Li2ZnGeTe4 (I-4); DFT (r2SCAN); volume 30.0 Å³ per atom
cubic Mg₁₁Hg₄In₃ (#225); DFT (r2SCAN); volume 23.4 Å³ per atom
orthorhombic MgCuIn (#62); DFT (LDA); volume 17.6 Å³ per atom
orthorhombic Sn₃O₄ (#41); DFT (r2SCAN); calculated Kane energy of the transition across the least direct gap 0.04 eV
Li2RhCu (Pmmm); DFT (r2SCAN); net moment 0.00 μB per atom
orthorhombic IrPS (#29); DFT (r2SCAN); energy of formation -0.89 eV per atom
monoclinic NaLiZnBr₄ (#7); r²SCAN, of the electrons alone, at long wavelengths; birefringence 0.018; refractive index 1.663
monoclinic Na₂Ca₅I₁₂ (#12); DFT (r2SCAN); energy above competing phases 11 meV/atom; cohesive energy 3.23 eV/atom